crystal; space group; method; remark; static permittivity
ordered AgAl0.5Ga0.5O2; P2/m, No. 10; PBEsol; doubtful; 11.1
AlSc2YN4; Cm, No. 8; PBEsol; doubtful; 45.8
Sc2GaAlN4; I-4; PBEsol; -; 11.7
ordered K2CuP0.5Sb0.5; Amm2, No. 38; PBEsol; doubtful; 11.7